First-principles data

PET-OMat-S (machine-learned potential) gives Cs2NaYCl6 [P4/mmm] (P4/mmm order with 33% unlike pairs) a relative energy vs. Fm-3m ordering of 69.11 meV/atom.
GGA-PBEsol gives Ba2ScNbO6 [P4/mmm] (ordered P4/mmm structure with 33% unlike-atom pairs) a relative energy vs. Fm-3m ordering of 54.53 meV/atom.
r²SCAN+D3(BJ) predicts that Cs2PbSnBr6 [P4/mmm] (ordered P4/mmm structure with 67% unlike-atom pairs) (remark: doubtful: it includes the strain energy of another functional's geometry) has a relative energy vs. Fm-3m ordering of 0.234 meV/atom.
MACE-MPA-0+D3(BJ) (machine-learned potential) gives BaCaTi2O6 [P4/mmm] (P4/mmm order with 67% unlike pairs) a relative energy vs. Fm-3m ordering of -5.781 meV/atom.
r²SCAN0 predicts that Sr2TiSnO6 [P4/mmm] (P4/mmm order with 67% unlike pairs) (remark: doubtful: it includes the strain energy of another functional's geometry) has a relative energy vs. Fm-3m ordering of 7.227 meV/atom.
PET-OMat-S+D3(BJ) (machine-learned potential) predicts that Cs2LiSbCl6 [P4/mmm] (ordered P4/mmm structure with 33% unlike-atom pairs) has a relative energy vs. Fm-3m ordering of 69.81 meV/atom.
LDA (VWN) predicts that Cs2LiLaCl6 [P4/mmm] (ordered P4/mmm structure with 67% unlike-atom pairs) (remark: doubtful: it includes the strain energy of another functional's geometry) has a relative energy vs. Fm-3m ordering of 56.07 meV/atom.
r²SCAN gives Pb2HfNbO6 [P4/mmm] (ordered P4/mmm structure with 33% unlike-atom pairs) (remark: doubtful) a relative energy vs. Fm-3m ordering of -9.243 meV/atom.
PET-MAD-S 1.6 (machine-learned potential) predicts that Sr2HfTiO6 [P4/mmm] (ordered P4/mmm structure with 33% unlike-atom pairs) has a relative energy vs. Fm-3m ordering of 14.75 meV/atom.
r²SCAN gives VMn2Al [P42/mmc] (remark: doubtful: it includes the strain energy of another functional's geometry) a relative energy vs. Fm-3m ordering of 28.80 meV/atom.
GGA-PBE gives Cs2AuAsI6 [P4/mmm] (ordered P4/mmm structure with 33% unlike-atom pairs) (remark: doubtful: it includes the strain energy of another functional's geometry) a relative energy vs. Fm-3m ordering of 11.87 meV/atom.
r²SCAN gives Cs2NaBiI6 [P4/mmm] (ordered P4/mmm structure with 33% unlike-atom pairs) a relative energy vs. Fm-3m ordering of 56.89 meV/atom.
rigid-ion Morse (force field) gives BaSrTi2O6 [P4/mmm] (P4/mmm order with 33% unlike pairs) a relative energy vs. Fm-3m ordering of -5.665 meV/atom.
r²SCAN0 gives Ba2ScSbO6 [P4/mmm] (P4/mmm order with 67% unlike pairs) (remark: doubtful: it includes the strain energy of another functional's geometry) a relative energy vs. Fm-3m ordering of 39.11 meV/atom.
PBE0 predicts that ScPb2SbO6 [P4/mmm] (P4/mmm order with 33% unlike pairs) (remark: doubtful: it includes the strain energy of another functional's geometry) has a relative energy vs. Fm-3m ordering of 71.30 meV/atom.
vdW-DF-C09 predicts that Li2AgBi [P4/mmm] (ordered P4/mmm structure with 67% unlike-atom pairs) (remark: doubtful: it includes the strain energy of another functional's geometry) has a relative energy vs. Fm-3m ordering of 56.01 meV/atom.
GGA-PBE predicts that Li2CaSi [P4/mmm] (ordered P4/mmm structure with 33% unlike-atom pairs) has a relative energy vs. Fm-3m ordering of 320.7 meV/atom.
SevenNet-0 (machine-learned potential) gives Ba2YBiO6 [P4/mmm] (ordered P4/mmm structure with 67% unlike-atom pairs) a relative energy vs. Fm-3m ordering of 32.89 meV/atom.
GGA-PBEsol predicts that BaSrHf2O6 [P4/mmm] (P4/mmm order with 33% unlike pairs) (remark: doubtful: it includes the strain energy of another functional's geometry) has a relative energy vs. Fm-3m ordering of -4.069 meV/atom.
PBE0 predicts that K2NaScF6 [P4/mmm] (ordered P4/mmm structure with 33% unlike-atom pairs) (remark: doubtful: it includes the strain energy of another functional's geometry) has a relative energy vs. Fm-3m ordering of 93.35 meV/atom.
HSE gives Ba2SnPbO6 [P4/mmm] (ordered P4/mmm structure with 67% unlike-atom pairs) (remark: doubtful: it includes the strain energy of another functional's geometry) a relative energy vs. Fm-3m ordering of 3.401 meV/atom.
GGA-PBE gives MnPd2Sb [Pm-3m] a relative energy vs. Fm-3m ordering of 50.71 meV/atom and a VRH Poisson's ratio of 0.407.
r²SCAN predicts that Cs2NaLaCl6 [P4/mmm] (ordered P4/mmm structure with 33% unlike-atom pairs) has a relative energy vs. Fm-3m ordering of 61.16 meV/atom.
LDA gives Ni2AuSn [P42/mmc] (remark: doubtful: it includes the strain energy of another functional's geometry) a relative energy vs. Fm-3m ordering of 72.37 meV/atom.